Q: What does r2SCAN+rVV10 give for the reaction Si-O + HF → Si-F + H-O of one molecule with one Si-O bond in standard-density a-SiO$_{2}$ network prepared by the bond-switch technique (bare site, one Si–O bond (1.64 Å, Si–O–Si angle 129°) chosen for a low-lying TS, with 4 O around the Si to be attacked and 2 Si around the leaving O) (remark: the glass is a bond-switching model)?
A: The Bader charge on Si at the site of attack is 3.26 e and the partial charge (Bader) on the leaving O is -1.63 e.